Task: estimate the hybrid DFT (HSE06) result for MoCr7 (I4/mmm) (-1% (001) biaxial strain).
Answer: lowest optical phonon frequency at Γ (imaginary shown as negative) 23.87 1/cm

Task: estimate the WC result for YSeF (P63mc).
Answer: theoretical VBM–CBM gap 2.43 eV

Q: What does PET-MAD-S 1.6 (machine-learned potential) give for LiScRhP (F-43m)?
A: The Hill shear modulus is 40.42 GPa, the Young's modulus (Voigt–Reuss–Hill average) is 109.7 GPa, the elastic constant C11 is 147.2 GPa, the elastic constant C12 is 118.1 GPa, the elastic constant C44 is 77.79 GPa and the Voigt-Reuss-Hill Poisson ratio ν_VRH is 0.357.

Q: What does PET-OMat-S (machine-learned potential) give for PdCuZnAl (F-43m)?
A: The B0 is 132 GPa.

Task: estimate the hybrid DFT (HSE06) result for Sn5Si2C (P3m1) (at 2 GPa).
Answer: theoretical VBM–CBM gap 0.00 eV

Task: estimate the DFT-PBEsol result for NaRhTe2 (R-3m).
Answer: B0 45 GPa

Task: estimate the DFT (r2SCAN) result for CuPb2As3 (Cc).
Answer: V/N 27.5 Å³ per atom

Q: What does DFT-PBEsol give for Ba4PbTe5 (I4/mmm)?
A: The Debye temperature (elastic) is 170.7 K.